monoclinic Sn6C5Ge (Cm, No. 8) by PET-OMat-S (machine-learned potential) => lowest optical phonon frequency at Γ (imaginary shown as negative) 61.95 cm⁻¹